Calculated properties

At the r2SCAN molecular dynamics level, one impact of a neutral 5 eV Cl atom on bare a-InGaZnO₄ (normal incidence (θ = 0°), target point 0.1 Å from the highest In atom, passing 1.69 Å from O at top level and 0.10 Å from In 1.2 Å beneath the top, slab held at 0 K) (remark: not checked against measurements; one trajectory, not a mean; a learned potential made the glass) shows a reflected Cl kinetic energy of 0.07 eV, a kinetic energy of reflected chlorine normalised to its impact energy (E/E_0) of 1.3 %, an outgoing angle of the reflected chlorine atom with respect to the surface normal of 86 deg and an angle between the incoming and outgoing velocity vectors of the reflected chlorine of 94 deg.